First-principles data

| Formula | Space group | Case | Method | Remark | Mixing energy [meV per atom] | Regular-solution interaction parameter [eV per shared site] | Crystal density [g/cm^3] | Departure of the cell volume from Vegard's law (positive if larger) [%] |
|---|---|---|---|---|---|---|---|---|
| Ge₀.₉₃₃Cd₀.₀₆₇Te | R3m, No. 160 | randomly substituted solid solution | r2SCAN+rVV10 | The semilocal gap was 0.08 eV narrower at other k-points than at the end members' valleys, so the gap is too wide by about that | 2.3 | 0.073 | 6.19 | 0.1 |
| ZnTe0.244Se0.756 | F-43m | random alloy | r2SCAN+rVV10 | - | 14.5 | 0.157 | 5.47 | -0.1 |